* o-hafnium oxide [Pca2$_1$], Sr-Sr pair (SrHf–SrHf), charge 0, spin 1, about C1 symmetry, nucleus: Sr with 8 O at 2.32 to 3.02 Å, part of the defect, 2.32 Å from the atom with the most spin: HSE06 (remark: the electron may be partly the host's own) N$_f$↑ − N$_f$↓ in the atom's PAW sphere 0.004 electrons